DD-r2SCANH gives ordered AgGaSe₀.₅S₀.₅Te (P1) a calculated band gap of 1.58 eV.
revTPSS gives SrCaPt3Zn (R3m) (at 15 GPa) a calculated band gap of 0.00 eV.